Simulation summary

Compound; Space group; System; Theory; Remark; Result
orthorhombic ScZnRhO4; Imma; -; DD-RSH-CAM; -; "calculated widest DOS gap near the Fermi level EF 4.077 eV; calculated highest occupied to lowest unoccupied eigenvalue gap 4.077 eV"
monoclinic IrS2O8; C2/m; F substitutional on O (site 1 of 3), 1 in 24; rVV10; -; "calculated widest DOS gap near the Fermi level EF 1.368 eV; calculated highest occupied to lowest unoccupied eigenvalue gap 0.000 eV"
natisite-type Na2TiGeO5; -; Ga substitutional on Ge, 1 in 4; HSE06; -; "calculated widest DOS gap near the Fermi level EF 4.714 eV; calculated highest occupied to lowest unoccupied eigenvalue gap 0.300 eV; total spin moment per cell 1 μ_B; highest spin magnetic moment among all atomic sites 0.183 μ_B"
trigonal ordered Hf0.8Ti0.2S2; P-3m1; -; vdW-DF2; -; "calculated widest DOS gap near the Fermi level EF 0.483 eV; calculated highest occupied to lowest unoccupied eigenvalue gap 0.483 eV"
rhombohedral MgPb3Se2Te2; R3m; -; HSE06; -; "calculated widest DOS gap near the Fermi level EF 0.938 eV; calculated highest occupied to lowest unoccupied eigenvalue gap 0.938 eV"
wolframite-type ScTaO4; -; Si substitutional on O (next to 2 Sc and 1 Ta), 1 in 16; AM05; -; "calculated widest DOS gap near the Fermi level EF 1.547 eV; calculated highest occupied to lowest unoccupied eigenvalue gap 0.429 eV"
trigonal Ba2Zn2O2SeTe; P3m1; As substitutional on Se, 1 in 4; HSE06; -; "calculated widest DOS gap near the Fermi level EF 2.517 eV; calculated highest occupied to lowest unoccupied eigenvalue gap 0.000 eV"
rhombohedral ordered Cd0.875Hg0.125S0.875Se0.125; R3m; neutral Cd vacancy (site 7 of 7), 48-atom cell; HSE06; doubtful: the moment doesn't fit the electron count, so bands are partly filled on this k-mesh; "calculated widest DOS gap near the Fermi level EF 1.165 eV; calculated highest occupied to lowest unoccupied eigenvalue gap 0.000 eV; total spin moment per cell 1 μ_B; highest spin magnetic moment among all atomic sites 0.332 μ_B"
orthorhombic InTaO4; Pnc2; -; rev-vdW-DF2; -; "calculated widest DOS gap near the Fermi level EF 3.450 eV; calculated highest occupied to lowest unoccupied eigenvalue gap 3.450 eV"
rhombohedral Sc2C3N6; R-3c; Ge substitutional on C, 1 in 12; DD-RSH-CAM; -; "calculated widest DOS gap near the Fermi level EF 5.185 eV; calculated highest occupied to lowest unoccupied eigenvalue gap 5.185 eV"
monoclinic ordered AlP0.5Sb0.5; Cm; Si substitutional on Al (site 6 of 6), 1 in 18; r2SCAN-L; -; "calculated widest DOS gap near the Fermi level EF 1.035 eV; calculated highest occupied to lowest unoccupied eigenvalue gap 0.000 eV"
monoclinic YSc3Al4N8; Cm; neutral N vacancy (site 6 of 8), 48-atom cell; HSE06; -; "calculated widest DOS gap near the Fermi level EF 1.232 eV; calculated highest occupied to lowest unoccupied eigenvalue gap 0.000 eV"
triclinic Sb6Se4Te5; P-1; neutral Se vacancy (6-fold site), 30-atom cell; MS-PBEl; -; "calculated widest DOS gap near the Fermi level EF 0.282 eV; calculated highest occupied to lowest unoccupied eigenvalue gap 0.282 eV"
monoclinic ordered Sn0.25Ge0.75O2; C2/m; -; PBE0-1/3; -; "calculated widest DOS gap near the Fermi level EF 5.045 eV; calculated highest occupied to lowest unoccupied eigenvalue gap 5.045 eV"
orthorhombic CoN2O2I; Pnma; neutral O vacancy (site 1 of 2), 48-atom cell; GAM; -; "calculated widest DOS gap near the Fermi level EF 0.574 eV; calculated highest occupied to lowest unoccupied eigenvalue gap 0.574 eV"
orthorhombic CrAlSe3; Cmc21; neutral Se-on-Al antisite defect, 30-atom cell; HSE06; doubtful: the moment doesn't fit the electron count, so bands are partly filled on this k-mesh; "calculated widest DOS gap near the Fermi level EF 0.303 eV; calculated highest occupied to lowest unoccupied eigenvalue gap 0.000 eV; total spin moment per cell 18 μ_B; highest spin magnetic moment among all atomic sites 3.222 μ_B"